Simulation summary

With r2SCAN, we obtain for La3Ga4Al7 [C2/m] an elastic shear modulus of 51.6 GPa, an elastic modulus of 126 GPa, a Poisson's ratio σ of 0.22, a mass density of 5.11 g/cm3, a bulk modulus B of 73.8 GPa and a universal anisotropic index of 0.31.
Calculations on LuCoO3 perovskite [Pnma] with r²SCAN+U yield an elastic shear modulus of 116 GPa, an elastic modulus of 299 GPa, a Poisson's ratio σ of 0.28, a mass density of 9.41 g/cm3, a bulk modulus B of 229 GPa and a universal anisotropic index of 0.22.